DFT results

Task: estimate the rVV10 result for a neutral vacant sulfur site (Va_S) (next to 3 Bi and 3 Pb) in Pb2Bi2S3Po2 (P-3m1) (supercell size: 36 atoms).
Answer: calculated energy of the lowest unoccupied state relative to the highest occupied state 0.000 eV

Task: estimate the HSE06 result for the (001) surface of TiCo4Ge6 (I-42m) (12.7 Å film).
Answer: density of states within about 0.2 eV of the Fermi energy 0.369 states/eV per atom

Q: What does r2SCAN give for FePd6Zn5(100) surface (C2/m) (13.0 Å thin film)?
A: The average nearest-neighbor distance is 2.599 Å, the film thickness t from the outermost nuclear positions is 11.09 Å and the shortest interatomic distance d_min is 2.550 Å.

Q: What does PET-OMAD-S (machine-learned potential) give for a substitutional mercury impurity at the aluminum site (Hg_Al) in Zn7Al (Fm-3m) (on 1 of 4 sublattice sites)?
A: The substitution energy is 0.3 eV.

Q: What does HSE12 give for a (110) slab of Sc3RuAg2 (~9 Å thick, indexed on the ordered crystal's axes, outermost Ag replaced by Mg)?
A: The calculated E_gap is 0.0 eV.

Task: estimate the PBEsol+DMFT result for a neutral vacant iridium site (Va_Ir) in RuIr3O8 (R-3) (supercell size: 24 atoms).
Answer: largest persistent d-electron local moment in the paramagnet 0.372 μB and instantaneous d-shell moment (maximum over sites) 1.596 μB

Task: estimate the MS1 result for a neutral sulfur self-interstitial (S_i) in MgHgS2 (R-3m) (supercell size: 28 atoms, reference: pure elements) (remark: doubtful: it includes the strain energy of another functional's geometry).
Answer: defect formation enthalpy ΔH_f 1.5 eV

Task: estimate the MACE-MPA-0 (machine-learned potential) result for a substitutional bismuth impurity at the molybdenum site (Bi_Mo) (site 2 of 3) in WMo3S7Te (Pm) (on 1 of 12 sublattice sites) (remark: doubtful: it includes the strain energy of another functional's geometry).
Answer: substitution energy 4.9 eV

Task: estimate the PBEsol result for Ti2PdZn (I4/mmm).
Answer: volume per atom 15 A^3/atom

Task: estimate the LDA result for a two-dimensional crystal of WMoSSe3 (remark: doubtful).
Answer: ionisation energy 5.8 eV

Q: What does rVV10 give for ZrTaSe2Te2 (C2/m)?
A: The calculated E_gap is 0.0 eV.

Task: estimate the BEEF-vdW result for CaV4O10 (Pm).
Answer: density of states within about 0.4 eV of the Fermi energy 0.220 states/eV per atom, electron spin polarization in an energy window around E_F 31.29 % and maximum local spin moment 0.689 μB

Task: estimate the PBEsol result for a neutral vacant carbon site (Va_C) (next to 1 C) in disilicon carbide (Si2C) (P2/m) (supercell size: 24 atoms).
Answer: density of states within about 0.4 eV of the Fermi energy 0.209 states/eV per atom

Task: estimate the r²SCAN+D3(BJ)-ATM result for a neutral silicon-on-arsenic antisite (Si_As) in Cd2SnSiAs4 (I-42m) (supercell size: 32 atoms).
Answer: density of states within about 0.4 eV of the Fermi energy 0.198 states/eV per atom

Task: estimate the r2SCAN result for SrCa2Te3 (P-3m1).
Answer: electron band mass 0.36 m₀

Q: What does HSE06 give for Sn4GeTe5(11-20) surface (R-3m) (8.8 Å thin film) (remark: doubtful: it includes the strain energy of another functional's geometry)?
A: The surface energy per unit area is 0.2 J m-2.